Simulation summary

Formula; Space group; Method; Imaginary part of the dielectric constant due to interband transitions at 0.5 eV; Imaginary part of the dielectric constant due to interband transitions at 0.75 eV; Imaginary part of the dielectric constant due to interband transitions at 1 eV; Imaginary part of the dielectric constant due to interband transitions at 1.25 eV; Imaginary part of the dielectric constant due to interband transitions at 1.5 eV; Imaginary part of the dielectric constant due to interband transitions at 2 eV
Pt₃Sc₂Y; No. 123; r²SCAN; 22; 10; 12; 14; 14; 9.0